Simulation summary

Compound & Space group & Theory & Result & experimental value \\
\hline
ScAlO3 & R3c & r2SCAN & bulk modulus B$_0$ 195 GPa & ScAlO3 (GdFeO3-type perovskite, Pnma): bulk modulus 218 GPa (isothermal, from high-pressure compression) \\
rock-salt scandium monoarsenide & Fm$\bar{3}$m & r²SCAN+rVV10 & modulus of elasticity in shear 63 GPa; Young's modulus of elasticity 154 GPa & - \\
monoclinic TiIrF$_5$ & C2/m & r²SCAN+U+rVV10 & ΔH$_f$ -2.75 eV atom⁻¹ & - \\
Cr2Si & Cmcm & r2SCAN & total magnetic moment per atom 0.00 Bohr magnetons per atom & - \\